DFT results

| crystal | space group | system | method | remark | result |
|---|---|---|---|---|---|
| ordered IrGe$_{0.5}$Si$_{0.5}$ | #129 | - | DFT (r2SCAN) | - | mean density of states in a window of roughly ±0.2 eV centred on E$_{F}$ 0.639 states/eV per atom |
| TaMn4PtC2 | Immm | - | hybrid DFT (HSE06) | doubtful: it relaxed to a cell whose proportions differ from the given one's by over 8% | mean density of states in a window of roughly ±0.2 eV centred on E$_{F}$ 0.358 states/eV per atom; spin polarization ratio near the Fermi energy 34.81 %; maximum site-projected spin moment 3.894 μB |
| Pb2As2S3Po2 | P-3m1 | - | DFT (LDA) | - | minimum optical phonon frequency ω$_{min}$ at the Γ point (imaginary modes negative) 26.02 1/cm |
| CoZn$_{2}$Nb | #123 | - | vdW-DF-cx | - | mean density of states in a window of roughly ±0.2 eV centred on E$_{F}$ 0.815 states/eV per atom; average v$_{F}$ 3.793 10⁵ m/s |
| 4H hexagonal silver | - | -2% uniaxial strain along [0001] | mBEEF | - | mean density of states in a window of roughly ±0.2 eV centred on E$_{F}$ 0.268 states/eV per atom; average v$_{F}$ 14.19 10⁵ m/s |
| CdAu$_{4}$Ca$_{5}$ | #123 | - | hybrid DFT (HSE06) | - | calculated bandgap energy 0.00 eV |
| Al$_{2}$NiSr | #63 | - | MACE-MPA-0 (machine-learned potential) | - | formation energy per atom -0.42 eV atom⁻¹ |
| Al$_{4}$RhNi | #65 | - | PET-OMat-S (machine-learned potential) | without LO-TO splitting | highest Γ-point phonon frequency 427 1/cm |
| Mg4CdHgS6 | P2/m | - | TASK | - | CBM effective mass 0.35 m_0 |
| Al$_{4}$RuCo$_{5}$WTi | #47 | - | MACE-MPA-0 (machine-learned potential) | - | formation energy per atom -0.43 eV atom⁻¹ |
| TlNaGeF$_{6}$ | #216 | - | DFT (LDA) | - | formation energy per atom -2.61 eV atom⁻¹ |
| Hf5Fe4Au | P4/mmm | on the lattice of Ti5Fe4Au | DFT-PBEsol | - | mean density of states in a window of roughly ±0.2 eV centred on E$_{F}$ 0.446 states/eV per atom |